First-principles data

wurtzite AlN (space group P63mc), C on N's site next to S on N's site, charge +1, Cs symmetry by PBEsol at r2SCAN's lattice → mean separation of the defect's carbon atom from 3 neighbouring aluminum atoms 1.929 angstrom